First-principles data

Q: What does PET-OMat-S+D3(BJ) (machine-learned potential) give for CsK2Ag3Sb2 [R-3m]?
A: The elastic constant C44 is 13.28 GPa, the Poisson's ratio (Hill average) is 0.267, the longitudinal speed of sound in a polycrystal is 2.618 km/s, the transverse speed of sound in a polycrystal is 1.477 km/s and the elastic Debye temperature is 155.0 K.

Q: What does MACE-MPA-0 (machine-learned potential) give for In₂Au₂Ag [P3̄m1, trigonal]?
A: The elastic constant C44 is 14.04 GPa, the Poisson's ratio (Hill average) is 0.408, the longitudinal speed of sound in a polycrystal is 2.705 km/s, the transverse speed of sound in a polycrystal is 1.067 km/s and the elastic Debye temperature is 128.3 K.

Task: estimate the PET-MAD-S 1.6 (machine-learned potential) result for InGaBP₃ [P6₃mc, hexagonal].
Answer: elastic constant C44 42.58 GPa, Poisson's ratio (Hill average) 0.266, Vickers hardness (empirical estimate) 7.314 GPa, longitudinal speed of sound in a polycrystal 6.006 km/s, transverse speed of sound in a polycrystal 3.392 km/s and elastic Debye temperature 421.3 K

Q: What does PET-OMAD-S (machine-learned potential) give for BaSe [P6₃/mmc, hexagonal]?
A: The elastic constant C44 is 21.20 GPa, the Poisson's ratio (Hill average) is 0.296, the longitudinal speed of sound in a polycrystal is 3.415 km/s, the transverse speed of sound in a polycrystal is 1.838 km/s and the elastic Debye temperature is 187.0 K.

Q: What does SevenNet-0 (machine-learned potential) give for CsKH₂ [R3m, rhombohedral]?
A: The elastic constant C44 is 4.90 GPa, the Poisson's ratio (Hill average) is 0.280, the longitudinal speed of sound in a polycrystal is 2.929 km/s, the transverse speed of sound in a polycrystal is 1.619 km/s and the elastic Debye temperature is 176.3 K.

Task: estimate the PET-MAD-S 1.6 (machine-learned potential) result for LuScN₂ [R3m, rhombohedral].
Answer: elastic constant C44 159.9 GPa, Poisson's ratio (Hill average) 0.161, longitudinal speed of sound in a polycrystal 6.795 km/s, transverse speed of sound in a polycrystal 4.321 km/s and elastic Debye temperature 615.1 K

Q: What does PET-MAD-S 1.6 (machine-learned potential) give for Ag₄Au₂TaNbSe₈ [P4̄m2, tetragonal]?
A: The elastic constant C44 is 9.48 GPa, the highest zone-centre vibration of the computed cell is 282.9 cm⁻¹, the Poisson's ratio (Hill average) is 0.267, the longitudinal speed of sound in a polycrystal is 2.636 km/s, the transverse speed of sound in a polycrystal is 1.485 km/s and the elastic Debye temperature is 159.7 K.

Task: estimate the MACE-MPA-0 (machine-learned potential) result for ZrRuN [P4/nmm].
Answer: elastic constant C44 94.01 GPa, Poisson's ratio (Hill average) 0.330, longitudinal speed of sound in a polycrystal 6.473 km/s, transverse speed of sound in a polycrystal 3.260 km/s and elastic Debye temperature 461.2 K

Task: estimate the PET-OMAD-S (machine-learned potential) result for V₆CN₂ [P312, trigonal].
Answer: elastic constant C44 152.5 GPa, Poisson's ratio (Hill average) 0.282, longitudinal speed of sound in a polycrystal 8.332 km/s, transverse speed of sound in a polycrystal 4.591 km/s and elastic Debye temperature 700.5 K

Q: What does HSE06 give for SnGeSi₄ [P3m1, trigonal]?
A: The elastic constant C44 is 49.34 GPa, the Poisson's ratio (Hill average) is 0.221, the Vickers hardness (empirical estimate) is 8.273 GPa, the longitudinal speed of sound in a polycrystal is 6.438 km/s, the transverse speed of sound in a polycrystal is 3.851 km/s and the elastic Debye temperature is 447.8 K.

Task: estimate the PBEsol result for CdGaAsSe [R3m].
Answer: elastic constant C44 23.13 GPa, Poisson's ratio (Hill average) 0.302, longitudinal speed of sound in a polycrystal 4.133 km/s, transverse speed of sound in a polycrystal 2.201 km/s and elastic Debye temperature 249.8 K

Task: estimate the SG4 result for TiVMoRu [F4̄3m, cubic].
Answer: elastic constant C44 81.85 GPa, Drude plasma energy (mean over directions) 5.950 eV, resistivity times mean free path, ρλ (mean over directions) 7.500 10⁻¹⁶ Ω m², Poisson's ratio (Hill average) 0.312, longitudinal speed of sound in a polycrystal 6.519 km/s and transverse speed of sound in a polycrystal 3.409 km/s

Task: estimate the SevenNet-0 (machine-learned potential) result for Hf₂Ti₃Ir [R3̄m, rhombohedral].
Answer: elastic constant C44 24.59 GPa, Poisson's ratio (Hill average) 0.441, longitudinal speed of sound in a polycrystal 3.970 km/s, transverse speed of sound in a polycrystal 1.286 km/s and elastic Debye temperature 165.6 K

Task: estimate the PET-OMAD-S (machine-learned potential) result for In₃Ga₂B₂As₇ [R3m, rhombohedral].
Answer: elastic constant C44 29.19 GPa, Poisson's ratio (Hill average) 0.297, Vickers hardness (empirical estimate) 4.710 GPa, longitudinal speed of sound in a polycrystal 4.441 km/s, transverse speed of sound in a polycrystal 2.386 km/s and elastic Debye temperature 281.8 K

Q: What does PET-MAD-S 1.6 (machine-learned potential) give for SrCuGaN [P4/nmm, tetragonal]?
A: The elastic constant C44 is 31.51 GPa, the Poisson's ratio (Hill average) is 0.318, the longitudinal speed of sound in a polycrystal is 4.725 km/s, the transverse speed of sound in a polycrystal is 2.440 km/s and the elastic Debye temperature is 315.2 K.

Q: What does PET-MAD-S 1.6 (machine-learned potential) give for Ti₃VAl₂N₂ [P3m1, trigonal]?
A: The elastic constant C44 is 135.3 GPa, the Poisson's ratio (Hill average) is 0.176, the longitudinal speed of sound in a polycrystal is 8.073 km/s, the transverse speed of sound in a polycrystal is 5.062 km/s and the elastic Debye temperature is 711.0 K.

Task: estimate the PET-OMat-S (machine-learned potential) result for Mg3Zr2Ru [P4/mmm].
Answer: elastic constant C44 11.54 GPa, Poisson's ratio (Hill average) 0.375, longitudinal speed of sound in a polycrystal 4.417 km/s, transverse speed of sound in a polycrystal 1.974 km/s and elastic Debye temperature 240.4 K

Task: estimate the HSE06 result for NbOsBi [F4̄3m, cubic].
Answer: elastic constant C44 59.17 GPa, Poisson's ratio (Hill average) 0.344, longitudinal speed of sound in a polycrystal 4.572 km/s, transverse speed of sound in a polycrystal 2.228 km/s and elastic Debye temperature 271.8 K

Q: What does PBEsol give for LiNbIrGa [F4̄3m, cubic]?
A: The elastic constant C44 is 131.2 GPa, the Poisson's ratio (Hill average) is 0.294, the longitudinal speed of sound in a polycrystal is 5.351 km/s, the transverse speed of sound in a polycrystal is 2.889 km/s and the elastic Debye temperature is 396.9 K.

Task: estimate the PBEsol result for Cu2InGaTe4 [I-42m].
Answer: elastic constant C44 31.25 GPa, Poisson's ratio (Hill average) 0.313, longitudinal speed of sound in a polycrystal 3.720 km/s, transverse speed of sound in a polycrystal 1.941 km/s and elastic Debye temperature 212.6 K

Q: What does SevenNet-0 (machine-learned potential) give for BaScB2O6 [R-3]?
A: The elastic constant C44 is 19.20 GPa, the Poisson's ratio (Hill average) is 0.338, the longitudinal speed of sound in a polycrystal is 5.293 km/s, the transverse speed of sound in a polycrystal is 2.619 km/s and the elastic Debye temperature is 366.4 K.

Task: estimate the PBEsol result for TiAuZnIn [F4̄3m, cubic].
Answer: elastic constant C44 48.12 GPa, Drude plasma energy (mean over directions) 3.289 eV, resistivity times mean free path, ρλ (mean over directions) 15.72 10⁻¹⁶ Ω m² and Poisson's ratio (Hill average) 0.422

Q: What does GAM give for Pd₂AgAs [Fm3̄m, cubic]?
A: The elastic constant C44 is 42.49 GPa, the Poisson's ratio (Hill average) is 0.375, the longitudinal speed of sound in a polycrystal is 3.757 km/s, the transverse speed of sound in a polycrystal is 1.681 km/s and the elastic Debye temperature is 221.1 K.

Task: estimate the MACE-MPA-0 (machine-learned potential) result for MgHfGa₆ [P4/mmm, tetragonal].
Answer: elastic constant C44 26.28 GPa, Poisson's ratio (Hill average) 0.356, longitudinal speed of sound in a polycrystal 3.845 km/s, transverse speed of sound in a polycrystal 1.816 km/s and elastic Debye temperature 233.8 K

Task: estimate the PET-MAD-S 1.6 (machine-learned potential) result for Sc₄InB₂S [P6̄m2, hexagonal].
Answer: elastic constant C44 32.55 GPa, Poisson's ratio (Hill average) 0.320, longitudinal speed of sound in a polycrystal 5.313 km/s, transverse speed of sound in a polycrystal 2.736 km/s and elastic Debye temperature 345.0 K

Q: What does MACE-MPA-0 (machine-learned potential) give for Z phase (TaCrN)?
A: The elastic constant C44 is 108.1 GPa, the Poisson's ratio (Hill average) is 0.301, the longitudinal speed of sound in a polycrystal is 5.931 km/s, the transverse speed of sound in a polycrystal is 3.162 km/s and the elastic Debye temperature is 470.7 K.

Task: estimate the PET-OMat-S (machine-learned potential) result for YRuP [P6̄2m, hexagonal].
Answer: elastic constant C44 92.35 GPa, Poisson's ratio (Hill average) 0.267, longitudinal speed of sound in a polycrystal 5.732 km/s, transverse speed of sound in a polycrystal 3.231 km/s and elastic Debye temperature 415.9 K

Q: What does PET-OMAD-S (machine-learned potential) give for CsScSe2 [R-3m]?
A: The elastic constant C44 is 27.85 GPa, the Poisson's ratio (Hill average) is 0.246, the longitudinal speed of sound in a polycrystal is 3.902 km/s, the transverse speed of sound in a polycrystal is 2.263 km/s and the elastic Debye temperature is 246.2 K.

Task: estimate the PET-OMAD-S (machine-learned potential) result for RbIrS₂ [R3̄m, rhombohedral].
Answer: elastic constant C44 38.37 GPa, Poisson's ratio (Hill average) 0.275, longitudinal speed of sound in a polycrystal 4.429 km/s, transverse speed of sound in a polycrystal 2.469 km/s and elastic Debye temperature 299.0 K

Task: estimate the MACE-MPA-0 (machine-learned potential) result for Hf₂Ti₂N₃ [I4/mmm, tetragonal].
Answer: elastic constant C44 125.9 GPa, Poisson's ratio (Hill average) 0.255, longitudinal speed of sound in a polycrystal 6.504 km/s, transverse speed of sound in a polycrystal 3.732 km/s and elastic Debye temperature 535.6 K

Q: What does PET-OMAD-S (machine-learned potential) give for ScAlN2 [R3m]?
A: The elastic constant C44 is 38.84 GPa, the Poisson's ratio (Hill average) is 0.331, the longitudinal speed of sound in a polycrystal is 8.536 km/s, the transverse speed of sound in a polycrystal is 4.289 km/s and the elastic Debye temperature is 620.4 K.

Task: estimate the PET-OMAD-S (machine-learned potential) result for Ga₂Al₄P₃As₃ [P3m1, trigonal].
Answer: elastic constant C44 31.60 GPa, Poisson's ratio (Hill average) 0.273, Vickers hardness (empirical estimate) 5.812 GPa, longitudinal speed of sound in a polycrystal 5.834 km/s, transverse speed of sound in a polycrystal 3.258 km/s and elastic Debye temperature 388.0 K